Simulation summary

formula; space group; case; theory; remark; result
GaScZnS₃Te; P1, triclinic; -; DFT (r2SCAN); -; total (electronic + ionic) dielectric constant 9.9
AgCsS; P4/nmm, tetragonal; -; AM05; -; calculated band gap 0.89 eV
NiMnBaAs₂; F222, orthorhombic; -; PBEsol+DMFT; -; "largest long-lived d-shell local moment in the paramagnetic state 2.555 μ_B; largest equal-time local magnetic moment of any d shell 3.026 μ_B"
Sr4TeSe3; R-3m; -; hybrid DFT (HSE06); -; calculated band gap 2.56 eV
CdSr₂TeO₆; Fm3̄m, cubic; -; mBEEF; -; me* 0.27 m₀
Na2In2OSe3; C2; -; DFT (r2SCAN); -; atomic volume 25.7 Å³ per atom
Mo₃Nb; Immm, orthorhombic; under 8 GPa; hybrid DFT (HSE06); without LO-TO splitting; maximum zone-center phonon frequency (no LO-TO splitting) 292 cm-1
Pt₂Ir₃Gd; P6/mmm, hexagonal; -; DFT (LDA); -; calculated band gap 0.00 eV
CaBa₂O₃; C2/c, monoclinic; -; DD-r²SCANH; -; calculated band gap 5.69 eV
CaLi₂SiSe₄; I4̄, tetragonal; -; hybrid DFT (HSE06); without LO-TO splitting; maximum zone-center phonon frequency (no LO-TO splitting) 419 cm-1
CuBa₂LiSb₂; P6̄m2, hexagonal; -; hybrid DFT (HSE06); doubtful: it includes the strain energy of another functional's geometry; E_form -0.98 eV per atom
CoRuZrSc; P4mm, tetragonal; -; DFT-PBEsol; -; E_form -0.50 eV per atom